formula  symmetry  system  theory  remark  surface energy [J/m2]  lab value
beta-lithium aluminide  -  (110)-oriented surface, 20.2 Å thick film  PET-OMat-S (machine-learned potential)  -  0.7  -
monoclinic cobalt monogermanide  C2/m, no. 12  (110)-oriented surface, 7.1 Å thick film  RPBE  doubtful: it includes the strain energy of another functional's geometry  1.3  -
HfTaNbC3  Imm2  (010) surface, 4.5 Å film  DFT-r2SCAN  -  1.9  -
InGaSe2  P4/mmm, no. 123  (110)-oriented surface, 11.3 Å thick film  PET-MAD-S 1.6 (machine-learned potential)  -  0.3  -
bcc Fe  Im-3m  (110) surface, 9.8 Å film  SevenNet-0 (machine-learned potential)  -  1.2  Fe (Im-3m): mean surface energy 2.17 J/m²
Au2CuSn  P4mm, no. 99  (110)-oriented surface, 7.5 Å thick film  DFT-PBE  doubtful: it includes the strain energy of another functional's geometry  0.6  -
InGaMgO4  R3m, no. 160  (11-20)-oriented surface, 6.7 Å thick film  DFT-PBEsol  -  1.2  -
ZrTaC2  R-3m, no. 166  (10-10)-oriented surface, 4.6 Å thick film  DFT-PBEsol  -  4.1  -